Formula & Symmetry & Case & Theory & Remark & Result \\
\hline
ZnSiO₃ & Ibam & Sb-on-Si substitution (Sb_Si), on 1 of 8 sublattice sites & PBEsol & - & net spin moment of the cell 1 μB; largest spin moment on one atom 0.192 μB \\
monoclinic Ba₂CuSi₂O₇ & - & neutral Ar interstitial (Arᵢ), supercell of 24 atoms & PBEsol+SOC & - & net spin moment of the cell 1.996 μB; largest spin moment on one atom 0.593 μB; largest orbital moment on one atom, in size 0.140 μB \\
Cs₂AgNbS₄ & P1̄ & Pb-on-Ag substitution (Pb_Ag), on 1 of 4 sublattice sites & PBEsol & - & net spin moment of the cell 1 μB; largest spin moment on one atom 0.192 μB \\
Cd₆SeTe₅ & P3m1 & neutral Cd vacancy (V_Cd) (site 2 of 6), supercell of 36 atoms & DSH & doubtful & net spin moment of the cell 0.500 μB; largest spin moment on one atom 0.110 μB \\
Ga₃AlP₂Sb₂ & Pm & neutral Sb vacancy (V_Sb) (next to 1 Al and 3 Ga), supercell of 32 atoms & PBEsol & doubtful & net spin moment of the cell 0.190 μB; largest spin moment on one atom 0.028 μB \\
ZrP₂O₆F₂ & P3̄ & neutral P vacancy (V_P), supercell of 33 atoms & HSE06+D3(BJ) & doubtful & net spin moment of the cell 5 μB \\
InGaAl2O6 & R-3 & Cd substituting for In, 1 in 4 & r2SCAN+rVV10 & - & net spin moment of the cell 1 μB; largest spin moment on one atom 0.117 μB \\
SrAl₂S₄ & Cccm & Zn-on-Al substitution (Zn_Al), on 1 of 12 sublattice sites & r²SCAN & doubtful & net spin moment of the cell 0.500 μB; largest spin moment on one atom 0.103 μB \\
InAl₃N₄ & R3m & Cd-on-Al substitution (Cd_Al) (site 1 of 3), on 1 of 12 sublattice sites & HSE06 & doubtful & net spin moment of the cell 1 μB \\
BeCu₂Cl₄ & I4̄2m & neutral Be vacancy (V_Be), supercell of 35 atoms & r2SCAN+D3(BJ)-ATM & - & net spin moment of the cell 2 μB; largest spin moment on one atom 0.183 μB \\
huanzalaite (MgWO₄) & - & Co-on-W substitution (Co_W), 25% Co-doped & PBEsol & - & net spin moment of the cell 3 μB; largest spin moment on one atom 1.379 μB \\
LiInP₂O₇ & P2₁ & Zn-on-In substitution (Zn_In), on 1 of 4 sublattice sites & PBEsol & - & net spin moment of the cell 1 μB; largest spin moment on one atom 0.109 μB \\
MnGaGe & P4/nmm & Sn-on-Ga substitution (Sn_Ga), on 1 of 8 sublattice sites & PBEsol & doubtful & net spin moment of the cell 12.28 μB \\
MgMnCr₄Se₈ & F4̄3m & neutral Mg self-interstitial (Mgᵢ), supercell of 28 atoms & PBEsol & doubtful: the moment doesn't fit the electron count, so bands are partly filled on this k-mesh & net spin moment of the cell 33.58 μB; largest spin moment on one atom 3.767 μB \\
LiO₂ & P2₁/c & neutral O vacancy (V_O) (4-fold site), supercell of 24 atoms & PBEsol & doubtful & net spin moment of the cell 1.997 μB \\
alpha-Ga₂O₃ & R3̄c & Hf-on-Ga substitution (Hf_Ga), 25% Hf-doped & N12 & doubtful & net spin moment of the cell 0.138 μB; largest spin moment on one atom 0.049 μB \\
gamma-Ni₂SiO₄ & - & Ir-on-Si substitution (Ir_Si), on 1 of 4 sublattice sites & r2SCAN+rVV10 & - & net spin moment of the cell 15 μB; largest spin moment on one atom 1.617 μB \\
Nb2MoVS8 & Pmm2 & neutral Nb vacancy (site 2 of 2), 24-atom cell & HSEsol & - & net spin moment of the cell 0.950 μB; largest spin moment on one atom 1.120 μB \\
Sc₂GaAl₅N₈ & Cm & neutral Al vacancy (V_Al) (site 4 of 4), supercell of 64 atoms & PBEsol & - & net spin moment of the cell 3 μB; largest spin moment on one atom 0.541 μB \\
BaZrN2 & I-42d & C substituting for N, 25% C & mBEEF & - & net spin moment of the cell 1 μB; largest spin moment on one atom 0.339 μB \\
orthorhombic perovskite KNbO₃ & - & N-on-O substitution (N_O) (5-fold site), on 1 of 24 sublattice sites & r²SCAN & - & net spin moment of the cell 1 μB; largest spin moment on one atom 0.672 μB \\
RbTbZnTe₃ & Cmcm & neutral Zn vacancy (V_Zn), supercell of 36 atoms & BEEF-vdW & not the ground state; doubtful & net spin moment of the cell 34.33 μB; largest spin moment on one atom 5.666 μB \\
Bi₆TeO₁₂ & R3̄ & Zr-on-Bi substitution (Zr_Bi), on 1 of 12 sublattice sites & PBEsol & - & net spin moment of the cell 1 μB; largest spin moment on one atom 0.135 μB \\
Tl₄ZrS₄ & C2/m & Ca-on-Tl substitution (Ca_Tl) (4-fold site), on 1 of 12 sublattice sites & r²SCAN & doubtful & net spin moment of the cell 0.365 μB; largest spin moment on one atom 0.073 μB \\
rhombohedral BaTiO₃ & - & Ge-on-O substitution (Ge_O), on 1 of 21 sublattice sites & GAM & - & net spin moment of the cell 2 μB; largest spin moment on one atom 0.681 μB \\
Sn₃Ge₂SiN₈ & R3m & neutral N vacancy (V_N) (site 4 of 4), supercell of 56 atoms & LDA & doubtful: the moment doesn't fit the electron count, so bands are partly filled on this k-mesh & net spin moment of the cell 0.750 μB; largest spin moment on one atom 0.223 μB \\
PoSbBr & P3m1 & Sc-on-Po substitution (Sc_Po), on 1 of 9 sublattice sites & r2SCAN+D3(BJ) & - & net spin moment of the cell 1 μB; largest spin moment on one atom 0.145 μB \\
BaCdP₂O₇ & P1̄ & neutral P on the Cd site (P_Cd), supercell of 44 atoms & r2SCAN+D3(BJ) & - & net spin moment of the cell 1 μB; largest spin moment on one atom 0.256 μB \\
ZrTiMoCu & F-43m & Cr substituting for Ti, 1 in 8 & r2SCAN+rVV10 & doubtful & net spin moment of the cell 3.34 μB \\
scheelite ZrGeO₄ & - & Fe-on-Ge substitution (Fe_Ge), on 1 of 8 sublattice sites & r²SCAN & - & net spin moment of the cell 4 μB; largest spin moment on one atom 3.123 μB \\
MgInAlO₄ & Cm & Cd-on-Al substitution (Cd_Al) (4-fold site), on 1 of 4 sublattice sites & MVS & - & net spin moment of the cell 0.939 μB; largest spin moment on one atom 0.140 μB \\
In₄Al₃P₅Sb₂ & Cm & neutral Al vacancy (V_Al) (site 3 of 3), supercell of 42 atoms & optPBE-vdW & doubtful & net spin moment of the cell 0.450 μB; largest spin moment on one atom 0.044 μB \\